Simulation summary

r²SCAN gives LiSbP2O7 in P21 an electronic permittivity by r2SCAN of 2.84. HSE predicts that Cs2PbSe2 in Ibam has a calculated least direct gap of 2.22 eV.